Relaxed structures from a DFT study of interstitial Cl near the interface of amorphous HfO2 on amorphous In3GaZn2O8

They can include metastable forms and reference structures, such as a clean host or a free molecule. Learned potentials proposed many of the starting structures, and made any amorphous part.

A periodic cell (ClGa10Hf40In30O160Zn20, charge -1), relaxed in r2SCAN:
261
Lattice="11 0 0 0 11 0 0 0 26.6804" pbc="T T T"
O 5.024 3.329 0.115
Cl 6.228 7.844 0.123
O 4.062 6.027 0.321
O 2.36 1.013 0.364
In 1.564 9.808 0.502
O 4.888 10.895 0.5
Ga 0.868 4.159 0.691
Zn 4.159 1.761 0.767
O 10.484 5.51 0.902
In 9.6 1.968 1.1
O 0.288 7.974 1.089
O 3.233 8.471 1.081
O 6.978 5.15 1.452
O 7.474 9.792 1.475
In 9.677 9.459 1.867
O 0.482 2.858 2.026
Zn 5.654 3.891 2.004
O 1.908 5.154 1.982
Zn 7.116 0.527 2.246
In 3.61 6.597 2.249
In 4.534 9.735 2.227
O 0.629 10.404 2.216
Ga 0.644 6.545 2.33
In 8.757 5.328 2.379
O 8.799 7.522 2.354
O 9.185 0.486 2.545
In 1.737 1.213 2.494
Zn 6.991 8.146 2.527
O 3.495 2.365 2.582
O 6.216 2.183 2.784
O 9.021 3.258 2.845
O 5.144 7.826 3.06
O 2.996 10.631 3.307
Zn 2.963 4.015 3.4
O 4.638 5.059 3.385
O 1.965 7.36 3.375
O 5.78 10.712 3.626
O 10.525 5.835 3.65
Zn 4.607 1.324 3.848
In 1.524 9.263 3.924
Zn 7.65 2.497 4.045
In 10.904 3.665 4.031
O 10.317 9.206 4.076
O 0.596 1.51 4.356
O 7.885 5.654 4.364
In 9.924 0.237 4.58
In 9.246 7.415 4.596
In 5.724 6.476 4.704
O 7.231 8.163 4.682
O 1.831 3.943 4.944
O 7.979 0.721 5.035
In 6.625 9.957 5.399
O 3.585 1.484 5.482
O 9.768 3.75 5.747
O 7.042 3.101 5.805
O 3.839 6.856 5.804
Ga 8.053 4.672 5.948
O 1.863 9.104 5.967
In 1.596 1.481 6.224
In 2.598 5.257 6.36
O 6.262 5.493 6.431
O 4.74 9.695 6.424
O 10.764 0.127 6.547
O 9.81 7.952 6.543
Ga 3.413 8.405 6.685
Ga 4.232 0.431 6.851
Zn 5.458 3.541 6.934
In 7.632 1.417 7.048
Zn 0.23 9.203 6.979
O 7.499 10.321 7.252
O 5.566 1.517 7.458
O 0.964 5.608 7.526
O 3.787 4.157 7.602
O 8.715 5.337 7.582
In 10.529 4.048 7.744
O 2.697 0.41 7.838
O 0.866 2.391 7.969
Ga 9.087 7.105 7.957
O 9.094 2.325 8.149
Zn 6.452 6.005 8.229
O 3.022 8.077 8.508
In 10.385 0.605 8.58
O 6.34 4.004 8.847
O 7.503 7.601 8.787
O 0.53 9.739 8.885
Zn 1.374 6.712 9.058
In 7.033 9.706 9.15
O 10.347 7.044 9.296
Zn 2.115 2.07 9.408
In 2.643 9.968 9.443
Zn 5.415 1.289 9.456
In 4.359 4.424 9.644
O 4.902 10.374 9.623
O 7.286 1.118 9.721
In 8.032 3.344 9.8
O 5.346 6.359 9.816
O 9.092 10.03 9.754
O 3.999 2.42 9.932
O 10.047 4.257 9.853
O 2.68 5.644 10.215
Ga 10.513 8.793 10.292
O 10.469 1.233 10.53
In 3.756 7.376 10.649
O 2.292 0.521 10.737
Ga 9.785 5.931 10.814
O 1.251 7.877 10.757
In 6.995 7.071 11.09
O 1.66 3.014 11.201
O 7.993 5.263 11.189
O 6.569 9.084 11.161
In 8.588 0.557 11.266
O 9.142 7.674 11.368
O 3.446 9.149 11.6
Ga 5.08 10.121 11.595
In 10.622 3.058 11.657
O 8.498 2.679 11.791
Zn 0.779 0.375 11.878
In 3.56 1.939 11.97
O 4.062 4.08 12.084
In 2.05 4.849 12.093
O 10.835 9.684 12.087
O 5.419 0.889 12.227
O 10.873 5.263 12.19
O 5.244 6.812 12.476
In 1.38 8.328 12.796
Zn 8.098 4.232 12.925
O 8.062 10.655 13.021
In 9.148 8.788 13.146
O 10.788 1.486 13.155
Ga 4.991 5.147 13.225
O 2.272 6.468 13.435
O 2.581 0.955 13.545
O 5.183 9.837 13.628
O 6.412 4.141 13.751
O 1.21 3.873 13.929
O 10.697 7.555 13.942
Zn 5.827 8.021 13.942
O 7.68 7.618 13.976
Hf 6.368 0.393 14.19
Zn 3.38 10.345 14.333
O 9.277 4.609 14.394
Hf 0.086 5.633 14.388
Zn 9.786 0.682 14.693
Hf 1.174 2.011 14.685
O 2.266 8.748 14.692
O 5.23 1.921 15.039
O 4.34 5.283 14.976
O 0.486 10.903 15.339
O 8.084 0.388 15.38
Hf 3.134 6.941 15.373
Zn 8.317 6.684 15.501
O 4.903 7.95 15.641
O 10.431 2.375 15.679
Hf 5.851 3.879 15.725
O 1.539 5.809 15.93
O 5.833 10.714 16.096
O 2.491 2.369 16.179
O 7.524 2.784 16.326
O 6.997 5.42 16.347
O 10.041 5.957 16.25
O 3.106 10.723 16.262
Hf 9.289 3.873 16.399
Hf 1.368 9.711 16.634
Hf 4.359 1.181 16.794
O 7.691 7.925 16.982
Hf 5.851 8.906 17.148
Hf 7.839 0.91 17.299
O 4.697 3.383 17.299
O 2.542 7.809 17.28
O 10.838 8.272 17.335
O 0.145 4.069 17.575
O 9.535 10.661 17.612
Hf 0.659 6.403 17.682
Hf 2.028 3.281 17.873
O 5.965 1.236 18.231
O 8.65 4.606 18.193
O 9.252 2.032 18.265
Hf 7.104 5.984 18.319
Hf 9.076 8.785 18.285
O 5.351 7.334 18.356
O 4.545 9.867 18.442
O 1.317 10.651 18.427
O 7.28 10.018 18.466
O 3.386 1.847 18.623
O 2.224 5.12 18.693
O 0.913 2.103 19.091
Hf 10.522 0.519 19.214
O 6.027 4.757 19.328
Hf 3.628 8.096 19.282
Hf 5.266 2.939 19.378
Hf 10.088 3.626 19.418
O 8.387 7.15 19.441
O 10.697 5.81 19.489
O 1.491 7.644 19.661
O 10.081 9.447 19.928
Hf 5.965 10.694 19.984
Hf 2.549 0.619 20.051
O 6.86 2.284 20.403
Hf 1.573 5.713 20.588
O 3.64 6.525 20.585
O 2.77 9.639 20.601
O 4.545 0.977 20.67
O 9.861 1.889 20.714
O 8.745 4.442 20.713
O 5.169 8.997 20.762
O 0.704 0.134 20.97
O 0.521 3.942 21.009
O 4.329 3.564 21.084
Hf 9.309 6.291 21.125
Hf 0.789 9.036 21.124
O 7.34 10.601 21.401
O 2.342 1.865 21.7
O 0.138 6.941 21.837
Hf 7.539 3.318 21.901
O 8.038 7.572 22.026
Hf 0.365 2.101 22.095
Hf 4.446 5.35 22.129
O 6.476 4.978 22.328
O 2.307 5.515 22.458
Hf 4.136 8.916 22.49
Hf 4.177 2.048 22.644
O 10.288 9.436 22.646
Hf 8.276 9.458 22.632
O 2.133 8.446 22.726
O 5.19 7.142 22.817
O 4.231 10.894 23.007
O 8.906 5.365 23.079
O 6.247 2.235 23.203
O 8.953 2.545 23.242
O 4.051 3.933 23.622
O 0.631 0.689 23.731
Hf 7.122 6.539 23.707
Hf 1.3 6.782 23.666
O 0.456 3.218 23.803
O 7.451 8.601 24.284
O 8.715 10.861 24.273
Hf 9.759 4.16 24.495
O 4.768 8.948 24.513
O 3.243 1.611 24.56
Hf 7.621 1.691 24.64
Hf 10.624 10.163 24.591
O 2.896 6.474 24.826
O 0.061 5.723 24.923
O 0.306 8.235 24.889
O 6.224 0.218 24.987
O 5.772 5.599 24.955
Hf 4.207 10.874 25.105
Hf 1.293 1.877 25.344
O 8.052 3.485 25.465
O 8.466 6.254 25.475
O 2.658 9.545 25.498
Hf 3.997 4.553 25.584
Hf 3.871 7.803 25.895
Hf 7.481 9.949 26.037
O 2.161 3.724 26.112
O 0.127 0.267 26.204
O 10.625 3.012 26.237
Hf 10.14 7.103 26.168
Zn 7.048 4.966 26.277
O 9.358 9.125 26.301
O 8.108 0.947 26.604

A periodic cell (ClGa10Hf40In30O160Zn20, charge +1), relaxed in HSE06:
261
Lattice="11 0 0 0 11 0 0 0 26.6804" pbc="T T T"
O 7.929 0.952 0.017
O 4.221 5.652 0.221
In 1.804 9.194 0.197
O 4.199 0.184 0.554
Cl 6.676 7.061 0.606
O 3.567 8.27 0.659
Ga 0.798 4.084 0.758
O 10.463 5.501 0.934
In 9.627 1.842 0.965
Zn 4.828 1.929 1.119
O 0.412 7.81 1.117
O 7.146 5.037 1.43
O 6.866 9.806 1.376
O 0.925 10.32 1.739
In 10.013 9.396 1.837
O 1.942 5.075 1.92
O 0.513 2.666 1.979
In 3.752 6.551 2.009
In 4.679 9.696 1.985
Zn 7.229 0.485 2.245
In 8.895 5.3 2.416
Ga 0.767 6.459 2.391
O 9.238 0.27 2.468
In 1.766 1.046 2.483
Zn 5.947 4.09 2.522
O 8.913 7.656 2.454
O 3.478 2.244 2.579
O 6.278 2.212 2.589
Zn 7.083 8.304 2.677
O 9.099 3.181 2.817
O 5.133 7.837 3.033
O 2.178 7.33 3.214
O 3.1 10.493 3.232
Zn 2.986 3.967 3.32
O 4.628 5.106 3.421
O 5.793 10.753 3.627
O 10.614 5.809 3.677
Zn 4.372 1.027 3.929
Zn 7.72 2.431 4.005
In 10.949 3.534 4.043
In 1.751 9.139 3.976
O 10.61 9.21 4.008
O 0.654 1.375 4.333
O 7.935 5.691 4.292
In 9.965 0.145 4.577
In 9.316 7.437 4.58
O 7.26 8.218 4.702
In 5.635 6.614 4.751
O 1.851 3.979 4.851
O 8.047 0.714 4.982
In 6.604 10.002 5.413
O 3.491 1.358 5.566
O 7.039 3.12 5.704
O 9.774 3.709 5.705
Ga 8.068 4.691 5.872
O 3.8 6.874 5.852
O 1.913 9.103 6.011
In 1.547 1.297 6.305
In 2.571 5.225 6.34
O 6.296 5.537 6.356
O 9.835 7.971 6.499
O 4.759 9.691 6.465
O 10.731 0.087 6.559
Ga 3.441 8.407 6.786
Zn 5.487 3.573 6.915
Ga 4.237 0.407 6.977
In 7.632 1.465 6.998
Zn 0.265 9.187 7.012
O 7.493 10.387 7.234
O 5.577 1.554 7.427
O 8.753 5.353 7.485
O 0.97 5.576 7.529
O 3.82 4.207 7.564
In 10.526 4.024 7.719
O 2.691 0.343 7.926
Ga 9.109 7.103 7.917
O 0.856 2.356 7.955
O 9.093 2.321 8.105
Zn 6.47 6.01 8.191
In 10.318 0.589 8.602
O 3.02 8.085 8.567
O 7.516 7.617 8.712
O 6.359 4.035 8.803
O 0.496 9.755 8.898
Zn 1.38 6.699 9.079
In 7.031 9.701 9.12
O 10.35 7.056 9.273
Zn 2.092 2.056 9.431
Zn 5.438 1.336 9.468
In 2.594 9.931 9.545
In 4.354 4.443 9.607
O 4.968 10.417 9.584
O 7.307 1.223 9.737
O 9.056 10.062 9.747
In 8.031 3.353 9.788
O 10.02 4.265 9.814
O 5.353 6.361 9.789
O 3.992 2.452 9.92
O 2.694 5.665 10.233
Ga 10.485 8.804 10.295
O 10.444 1.245 10.531
In 3.794 7.357 10.694
O 2.286 0.531 10.776
Ga 9.773 5.935 10.789
O 1.241 7.937 10.76
In 6.986 7.07 11.065
O 6.568 9.07 11.13
O 1.644 3.034 11.191
O 7.988 5.284 11.165
In 8.562 0.6 11.273
O 9.132 7.685 11.336
O 3.492 9.168 11.536
In 10.618 3.074 11.64
Ga 5.111 10.145 11.564
O 8.516 2.719 11.786
Zn 0.746 0.396 11.889
In 3.559 1.959 11.964
O 4.042 4.089 12.091
In 2.046 4.855 12.096
O 10.8 9.699 12.088
O 5.415 0.906 12.209
O 10.868 5.272 12.158
O 5.242 6.82 12.462
In 1.32 8.324 12.804
Zn 8.077 4.253 12.914
O 8.03 10.673 12.999
In 9.108 8.804 13.11
O 10.796 1.525 13.165
Ga 4.969 5.161 13.221
O 2.274 6.501 13.412
O 2.603 1.011 13.563
O 5.175 9.871 13.632
O 6.394 4.166 13.743
O 1.21 3.913 13.922
O 10.654 7.564 13.915
Zn 5.807 8.048 13.938
O 7.664 7.67 13.988
Hf 6.36 0.418 14.185
Zn 3.366 10.377 14.341
O 9.263 4.635 14.383
Hf 0.062 5.648 14.363
Zn 9.796 0.737 14.723
Hf 1.186 2.049 14.679
O 2.236 8.782 14.677
O 5.223 1.946 15.042
O 4.331 5.325 14.971
O 8.077 0.425 15.365
Hf 3.115 6.977 15.362
O 0.497 10.959 15.373
Zn 8.296 6.734 15.509
O 4.877 7.996 15.648
O 10.443 2.433 15.677
Hf 5.842 3.913 15.711
O 1.515 5.853 15.906
O 5.849 10.771 16.137
O 2.481 2.412 16.202
O 10.026 5.989 16.232
O 7.51 2.813 16.317
O 6.975 5.456 16.341
O 3.116 10.749 16.289
Hf 9.268 3.902 16.378
Hf 1.373 9.746 16.644
Hf 4.352 1.242 16.8
O 7.652 7.963 17.01
Hf 5.817 8.947 17.164
Hf 7.795 0.932 17.284
O 4.717 3.401 17.299
O 2.503 7.845 17.282
O 10.804 8.314 17.363
O 0.117 4.115 17.583
Hf 0.624 6.44 17.643
O 9.482 10.686 17.639
Hf 1.99 3.324 17.882
O 9.229 2.065 18.241
O 8.626 4.653 18.171
O 5.951 1.271 18.269
Hf 7.07 6.02 18.308
Hf 9.038 8.815 18.312
O 5.315 7.383 18.376
O 4.52 9.893 18.512
O 7.237 10.037 18.505
O 1.295 10.676 18.454
O 3.369 1.916 18.643
O 2.187 5.173 18.692
O 0.888 2.135 19.103
Hf 10.486 0.561 19.203
O 5.996 4.804 19.327
Hf 3.612 8.149 19.31
Hf 5.259 2.981 19.38
Hf 10.029 3.669 19.386
O 10.673 5.886 19.471
O 8.338 7.183 19.453
O 1.491 7.716 19.715
Hf 2.513 0.669 20.037
O 10.011 9.483 19.994
Hf 5.944 10.702 20.031
O 6.821 2.361 20.473
Hf 1.54 5.776 20.574
O 3.645 6.582 20.6
O 4.518 1.015 20.684
O 9.813 1.937 20.683
O 8.689 4.481 20.681
O 2.738 9.699 20.696
O 5.122 9.031 20.877
O 0.658 0.186 20.959
O 0.464 4.017 20.983
O 4.314 3.645 21.086
Hf 9.31 6.319 21.072
Hf 0.732 9.085 21.152
O 7.338 10.619 21.438
O 2.308 1.924 21.674
Hf 7.505 3.413 21.942
O 0.117 6.964 21.853
Hf 0.32 2.169 22.009
Hf 4.436 5.448 22.11
O 8.1 7.613 22.063
O 6.451 5.147 22.341
O 2.299 5.583 22.442
Hf 3.953 9.094 22.53
Hf 4.154 2.134 22.591
Hf 8.324 9.516 22.666
O 2.009 8.528 22.778
O 10.33 9.421 22.82
O 8.896 5.334 23.003
O 4.168 0.026 23.066
O 6.196 2.272 23.24
O 4.855 7.279 23.192
O 8.868 2.582 23.275
O 0.448 0.783 23.599
O 4.073 4.03 23.556
Hf 7.322 6.541 23.724
Hf 1.343 6.811 23.683
O 0.406 3.282 23.777
O 7.428 8.607 24.256
O 8.672 10.859 24.35
Hf 9.675 4.206 24.518
O 3.202 1.894 24.575
Hf 7.518 1.663 24.672
O 3.938 9.089 24.722
Hf 10.748 10.276 24.692
O 0.036 5.808 24.864
O 2.805 6.219 24.918
O 5.844 5.755 24.953
O 6.086 0.139 25.119
Hf 3.993 0.061 25.153
Hf 1.091 1.942 25.185
O 0.553 8.339 25.177
O 8.575 6.19 25.36
Hf 4.452 7.236 25.403
O 8.01 3.453 25.458
Hf 3.779 4.18 25.522
O 1.912 10.762 25.498
Hf 7.449 9.895 26.005
O 10.726 0.714 26.162
O 10.568 3.227 26.221
Hf 10.175 7.055 26.199
O 2.125 3.416 26.324
Zn 6.679 4.537 26.295
O 6.065 8.297 26.32
O 5.234 3.113 26.365
O 9.355 9.076 26.42

A periodic cell (ClGa10Hf40In30O160Zn20, charge +1), relaxed in HSE06:
261
Lattice="11 0 0 0 11 0 0 0 26.6804" pbc="T T T"
O 7.923 0.984 0.011
O 4.235 5.662 0.232
In 1.726 9.209 0.243
O 4.374 0.125 0.572
Cl 6.636 7.177 0.583
O 3.478 8.254 0.679
Ga 0.811 4.098 0.757
O 10.485 5.505 0.931
In 9.627 1.886 0.961
Zn 4.842 1.919 1.116
O 0.33 7.841 1.141
O 7.123 5.133 1.375
O 7.475 9.737 1.434
In 9.824 9.439 1.822
O 0.847 10.301 1.82
O 1.943 5.093 1.933
O 0.505 2.706 1.994
In 3.703 6.528 2.018
In 4.544 9.637 2.025
Zn 7.244 0.497 2.208
Zn 5.952 4.115 2.446
In 8.873 5.335 2.399
Ga 0.73 6.471 2.386
O 9.292 0.415 2.502
In 1.706 1.059 2.5
O 3.452 2.222 2.541
O 8.899 7.572 2.465
O 6.27 2.227 2.588
Zn 7.071 8.283 2.697
O 9.068 3.237 2.803
O 5.119 7.826 3.006
O 2.136 7.363 3.203
O 3.042 10.505 3.249
Zn 2.99 3.939 3.322
O 4.629 5.092 3.405
O 5.784 10.7 3.492
O 10.607 5.8 3.691
Zn 4.368 1.012 3.885
In 1.612 9.171 3.915
Zn 7.706 2.455 3.995
In 10.932 3.573 4.04
O 10.477 9.23 4.004
O 7.903 5.675 4.3
O 0.638 1.401 4.35
In 9.928 0.189 4.584
In 9.29 7.423 4.592
In 5.628 6.584 4.749
O 7.221 8.196 4.712
O 1.851 3.976 4.848
O 7.977 0.704 4.964
In 6.579 10.003 5.37
O 3.503 1.375 5.531
O 7.03 3.11 5.711
O 9.758 3.696 5.707
O 3.787 6.872 5.825
Ga 8.053 4.68 5.88
O 1.862 9.105 5.953
In 1.548 1.309 6.292
In 2.564 5.226 6.337
O 6.277 5.522 6.369
O 4.725 9.706 6.391
O 9.817 7.964 6.505
O 10.708 0.1 6.553
Ga 3.397 8.421 6.724
Ga 4.23 0.416 6.945
Zn 5.474 3.572 6.919
In 7.612 1.453 7.001
Zn 0.242 9.196 6.999
O 7.449 10.375 7.214
O 5.559 1.556 7.431
O 8.744 5.347 7.487
O 0.958 5.572 7.522
O 3.805 4.206 7.567
In 10.516 4.019 7.719
O 2.684 0.336 7.891
Ga 9.103 7.095 7.925
O 0.85 2.353 7.953
O 9.077 2.316 8.103
Zn 6.455 6.011 8.197
O 3 8.093 8.517
In 10.316 0.594 8.599
O 7.51 7.61 8.72
O 6.348 4.034 8.812
O 0.489 9.757 8.886
Zn 1.38 6.707 9.061
In 7.024 9.698 9.112
O 10.349 7.051 9.275
Zn 2.083 2.061 9.429
Zn 5.422 1.327 9.464
In 2.594 9.928 9.523
In 4.346 4.443 9.61
O 4.954 10.408 9.577
O 7.294 1.212 9.729
O 9.05 10.06 9.736
In 8.021 3.349 9.789
O 10.012 4.26 9.814
O 5.34 6.366 9.791
O 3.982 2.45 9.917
O 2.684 5.666 10.227
Ga 10.484 8.805 10.288
O 10.435 1.243 10.531
In 3.781 7.356 10.699
O 1.251 7.946 10.747
O 2.279 0.526 10.759
Ga 9.768 5.933 10.79
In 6.981 7.072 11.061
O 6.567 9.075 11.125
O 1.638 3.03 11.192
O 7.983 5.285 11.168
In 8.551 0.593 11.267
O 9.13 7.686 11.333
O 3.489 9.168 11.536
In 10.611 3.07 11.642
Ga 5.108 10.143 11.562
O 8.506 2.713 11.785
Zn 0.744 0.395 11.881
In 3.556 1.956 11.959
O 4.041 4.091 12.086
In 2.042 4.853 12.094
O 10.8 9.697 12.08
O 5.411 0.903 12.205
O 10.865 5.269 12.157
O 5.242 6.821 12.463
In 1.323 8.326 12.798
Zn 8.076 4.251 12.915
O 8.031 10.672 12.998
In 9.11 8.801 13.108
O 10.8 1.523 13.165
Ga 4.967 5.16 13.22
O 2.278 6.503 13.405
O 2.603 1.008 13.557
O 5.177 9.871 13.631
O 6.393 4.167 13.746
O 1.213 3.913 13.922
O 10.659 7.563 13.909
Zn 5.81 8.047 13.939
O 7.668 7.673 13.995
Hf 6.363 0.416 14.186
Zn 3.368 10.377 14.34
O 9.264 4.634 14.385
Hf 0.064 5.648 14.364
Zn 9.801 0.737 14.724
Hf 1.19 2.049 14.679
O 2.239 8.782 14.674
O 5.229 1.945 15.046
O 4.332 5.325 14.971
O 8.081 0.431 15.365
Hf 3.118 6.98 15.361
O 0.503 10.96 15.375
Zn 8.3 6.733 15.513
O 10.449 2.435 15.677
Hf 5.845 3.916 15.715
O 4.882 7.995 15.652
O 1.52 5.855 15.903
O 5.856 10.768 16.137
O 2.487 2.408 16.202
O 10.032 5.989 16.232
O 7.515 2.818 16.323
O 6.978 5.458 16.349
O 3.124 10.747 16.289
Hf 9.276 3.902 16.382
Hf 1.379 9.747 16.647
Hf 4.359 1.239 16.802
O 7.661 7.962 17.016
Hf 5.825 8.946 17.167
Hf 7.803 0.936 17.285
O 4.718 3.404 17.304
O 2.507 7.845 17.28
O 10.812 8.313 17.365
O 0.13 4.117 17.584
Hf 0.635 6.44 17.644
O 9.489 10.689 17.64
Hf 2.004 3.325 17.881
O 9.241 2.07 18.24
O 8.639 4.658 18.176
O 5.957 1.272 18.267
Hf 7.081 6.02 18.316
Hf 9.047 8.817 18.315
O 5.325 7.382 18.381
O 4.532 9.894 18.514
O 7.247 10.041 18.51
O 1.303 10.679 18.455
O 3.378 1.914 18.647
O 2.198 5.173 18.695
O 0.898 2.138 19.104
Hf 10.496 0.564 19.203
O 6.012 4.798 19.336
Hf 3.625 8.149 19.317
Hf 5.265 2.979 19.384
Hf 10.046 3.671 19.39
O 10.688 5.885 19.477
O 8.349 7.187 19.462
O 1.506 7.716 19.719
Hf 2.521 0.672 20.043
O 10.028 9.485 19.989
Hf 5.954 10.703 20.035
O 6.834 2.347 20.466
Hf 1.555 5.773 20.579
O 3.659 6.58 20.604
O 4.527 1.015 20.689
O 9.823 1.94 20.684
O 8.703 4.487 20.684
O 2.746 9.703 20.695
O 5.129 9.031 20.876
O 0.665 0.188 20.964
O 0.478 4.013 20.992
O 4.333 3.644 21.098
Hf 9.327 6.324 21.077
Hf 0.739 9.084 21.15
O 7.34 10.604 21.456
O 2.319 1.924 21.684
Hf 7.52 3.405 21.929
O 0.136 6.968 21.857
Hf 0.328 2.16 22.021
Hf 4.454 5.453 22.121
O 8.103 7.609 22.08
O 6.472 5.14 22.356
O 2.319 5.581 22.449
Hf 3.961 9.097 22.532
Hf 4.163 2.135 22.603
Hf 8.303 9.504 22.699
O 2.016 8.54 22.773
O 10.313 9.412 22.828
O 8.932 5.342 23.007
O 4.185 0.026 23.078
O 6.211 2.278 23.231
O 4.858 7.287 23.195
O 8.891 2.58 23.26
O 0.485 0.761 23.616
O 4.094 4.036 23.57
Hf 7.352 6.527 23.733
Hf 1.377 6.82 23.687
O 0.429 3.266 23.785
O 7.411 8.576 24.311
O 8.681 10.861 24.348
Hf 9.706 4.201 24.512
O 3.234 1.888 24.592
Hf 7.531 1.667 24.656
O 3.928 9.093 24.72
Hf 10.739 10.257 24.699
O 0.067 5.809 24.855
O 2.847 6.242 24.927
O 5.864 5.79 24.963
O 6.123 0.143 25.097
Hf 4.033 0.05 25.166
Hf 1.116 1.92 25.201
O 0.615 8.34 25.172
O 8.026 3.458 25.439
O 8.596 6.172 25.382
Hf 4.479 7.264 25.431
Hf 3.788 4.195 25.534
O 1.966 10.812 25.607
Hf 7.504 9.92 26.026
O 10.726 0.71 26.165
O 10.583 3.229 26.222
Hf 10.204 7.059 26.184
O 2.136 3.423 26.328
Zn 6.703 4.55 26.268
O 9.441 9.089 26.296
O 5.245 3.134 26.386
O 5.942 8.534 26.493
